Relaxed structures from a DFT study of a free-standing (110) film of 6 cation layers cut from tetragonal (P42/nmc) Hf0.5Zr0.5O2; indexed on a 3.6 × 3.6 × 5.2 Å cell, Hf and Zr in alternate planes, with 1 H2O taken up on each face per 26 Å² cell

They can include metastable forms, forms that only their symmetry keeps from distorting, and reference structures, such as a clean host or a free molecule. Many lattices were held, and may come from another functional. Learned potentials proposed many of the starting structures, and made any amorphous part.

A film (4 H, 6 Hf, 26 O and 6 Zr atoms), relaxed in r2SCAN+rVV10:
42
Lattice="5.0625 0 0 0 5.1806 0 0 0 30.5" pbc="T T F"
H 0.221 4.467 6.998
H 2.722 2.813 7.558
O 0.824 4.027 7.599
O 1.379 1.447 7.75
O 3.407 3.408 7.923
Zr 2.247 0.007 8.734
Hf 0.078 2.54 8.91
O 4.02 0.786 9.434
O 1.327 3.87 10.089
O 1.31 1.279 10.285
O 3.961 3.388 10.525
Zr 4.939 5.084 11.307
Hf 2.334 2.645 11.557
O 3.632 1.259 12.378
O 1.048 1.102 12.67
O 1.034 3.773 12.702
O 3.565 3.846 12.95
Zr 2.359 0.092 13.904
Hf 4.875 2.412 13.853
O 1.736 1.989 14.789
O 4.152 0.708 14.887
O 4.195 3.256 15.566
O 1.622 4.5 15.65
Hf 2.339 2.754 16.577
Zr 4.877 5.057 16.579
O 0.855 1.516 17.281
O 3.461 1.286 17.845
O 3.641 3.922 17.835
O 1.167 3.904 18.178
Hf 4.873 2.449 18.868
Zr 2.605 5.046 19.306
O 1.149 1.266 19.867
O 4.132 3.907 20.276
O 3.764 1.369 20.491
O 1.674 4.172 21.09
Zr 0.275 0.421 21.612
Hf 3.011 2.797 21.807
O 1.679 1.529 22.505
O 4 4.363 22.869
O 4.314 1.753 23.068
H 3.553 5.022 23.417
H 5.027 2.231 23.502

A film (4 H, 6 Hf, 26 O and 6 Zr atoms), relaxed in r2SCAN+rVV10:
42
Lattice="5.0625 0 0 0 5.1806 0 0 0 30.8" pbc="T T F"
H 1.986 0.854 6.984
O 1.31 0.356 7.448
H 0.162 3.658 7.614
O 3.831 5.004 7.763
O 0.777 3.015 8.023
Hf 4.881 1.214 8.677
Zr 2.367 4.253 8.909
O 3.382 2.487 9.229
O 1.215 0.602 10.036
O 3.781 0.176 10.316
O 1.544 3.381 10.776
Hf 2.702 1.76 11.207
Zr 0.209 4.645 11.665
O 4.092 2.979 12.011
O 1.296 1.083 12.629
O 3.785 0.619 12.913
O 0.969 3.839 13.476
Hf 4.856 2.183 13.862
Zr 2.334 5.113 14.297
O 3.513 3.455 14.688
O 1.251 1.536 15.259
O 3.824 1.081 15.535
O 1.577 4.312 16.138
Hf 2.739 2.65 16.507
Zr 0.21 0.399 16.941
O 4.079 3.927 17.351
O 1.277 1.997 17.882
O 3.767 1.535 18.163
O 0.957 4.785 18.812
Hf 4.862 3.112 19.139
Zr 2.37 0.815 19.597
O 3.544 4.385 20.044
O 1.3 2.437 20.481
O 3.868 2.014 20.757
O 1.693 0.084 21.592
Hf 2.705 3.502 21.874
Zr 0.19 1.366 22.146
O 4.247 4.714 22.782
O 1.22 2.769 23.039
H 4.867 4.08 23.198
O 3.705 2.223 23.336
H 3.027 1.742 23.816

A film (4 H, 6 Hf, 26 O and 6 Zr atoms), relaxed in r2SCAN+rVV10:
42
Lattice="5.0625 0 0 0 5.1806 0 0 0 30.7" pbc="T T F"
H 2.051 1.928 7.017
H 4.783 0.114 7.439
O 1.526 1.338 7.56
O 4.077 0.72 7.74
O 0.947 3.868 7.989
Zr 2.439 4.953 8.743
Hf 0.134 2.263 8.914
O 3.436 3.258 9.344
O 1.308 0.877 10.058
O 3.857 0.931 10.323
O 0.929 3.353 10.614
Hf 2.626 2.266 11.262
Zr 0.094 5.033 11.569
O 3.389 3.955 12.097
O 1.365 1.261 12.608
O 3.896 1.21 12.897
O 0.868 3.964 13.275
Zr 2.642 4.976 13.889
Hf 0.132 2.273 14.177
O 3.475 3.316 14.757
O 1.381 0.912 15.196
O 3.91 0.874 15.481
O 1.031 3.412 15.845
Hf 2.632 2.222 16.463
Zr 0.133 5.012 16.796
O 3.788 3.585 17.424
O 1.186 1.401 17.778
O 3.701 1.078 18.085
O 1.023 4.134 18.544
Hf 4.784 2.599 19.06
Zr 2.311 0.256 19.461
O 3.632 3.966 20.078
O 1.213 1.838 20.347
O 3.752 1.513 20.671
O 1.368 4.496 21.322
Hf 2.736 3.033 21.799
Zr 0.199 0.824 21.99
O 3.656 4.774 22.826
O 1.68 1.737 22.915
H 2.992 0.27 23.079
O 4.236 2.341 23.084
H 4.694 2.932 23.683
